Calculations on the magnesium tin oxide Mg₆SnO₈ [Fm-3m] with r²SCAN yield an electron Fröhlich parameter αe of 1.73, a polaron binding energy E_pol (electron) of 146 meV, an electron-polaron mass m_pol of 0.51 mₑ, a hole–LO-phonon Fröhlich coupling αh of 5.02, a hole polaron stabilization energy of 445 meV and an averaged LO-phonon energy ELO of 82 meV.

Calculations on Pd₂P₂O₇ [C2/c] (at 600 K) with r²SCAN yield a frequency at 50% cumulative lattice thermal conductivity for 100 nm grains of 57 cm^-1 and a frequency at 90% cumulative lattice thermal conductivity for 100 nm grains of 203 cm^-1.

Calculations on the palladium titanium fluoride PdTiF₆ [R-3] with r2SCAN and HSE06 yield a static dielectric constant κ of 7.

With r²SCAN, we obtain for the strontium palladium oxide SrPd₃O₆ [Cmmm] (at 600 K) a 50% thermal conductivity accumulation frequency of 72 cm^-1 and a 90% thermal conductivity accumulation frequency of 241 cm^-1.

With r²SCAN, we obtain for D019 YAl3 [P63/mmc] a plasma frequency of 4.5 eV, a vF,rms of 0.68 ×10⁶ m/s, a N(EF) for both spins of 0.32 per eV per atom, an electron–phonon coupling constant λ of 0.27, a transport electron-phonon coupling constant of 0.28 and an energy below which phonons contribute 50% of the transport coupling constant λtr of 26 meV.

With HSE06 with spin–orbit coupling, we obtain for holes in the valence band of GaCdSbSe [R3m] a S at carrier concentration 1e+18 cm⁻³ and T = 600 K of 431 μV/K, a S at carrier concentration 1e+19 cm⁻³ and T = 600 K of 244 μV/K and a S at carrier concentration 1e+20 cm⁻³ and T = 600 K of 112 μV/K.

With r²SCAN, we obtain for BaZnO2 [P3121] a hole Fröhlich coupling constant of 5.6 and a Fröhlich α for electrons of 1.9.

Calculations on the lithium palladium hydride Li₂PdH₂ [I4/mmm] with r²SCAN yield a first-neighbor distance r(Pd–H) of 1.67 Å and a first-neighbor distance r(Li–H) of 1.97 Å.

Calculations on the magnesium tungsten nitride Mg₃WN₄ [Pmn2₁] with r²SCAN yield a large-polaron binding energy for holes of 169 meV and a Fröhlich polaron binding energy Ep (electron) of 212 meV.

With r2SCAN+rVV10 and r2SCAN, we obtain for LiC₅H₃O₄N₂·H₂O [P1] an electron Fröhlich parameter αe of 3.70, a polaron binding energy E_pol (electron) of 309 meV, a hole–LO-phonon Fröhlich coupling αh of 5.31 and an averaged LO-phonon energy ELO of 81 meV.

With HSE06 with spin–orbit coupling, we obtain for holes in the valence band of BaNpO₄(OH)·H₂O [P-1] a S at carrier concentration 1e+18 cm⁻³ and T = 600 K of 730 μV/K, a S at carrier concentration 1e+19 cm⁻³ and T = 600 K of 532 μV/K, a S at carrier concentration 1e+20 cm⁻³ and T = 600 K of 334 μV/K and a S at carrier concentration 1e+21 cm⁻³ and T = 600 K of 139 μV/K.

Calculations on TiSrGeO₅ [P2₁/c] with r²SCAN yield an average on-site force constant of Sr of 131 N/m, an average on-site force constant of Ti of 333 N/m, an average on-site force constant of Ge of 562 N/m and an average on-site force constant of O of 231 N/m.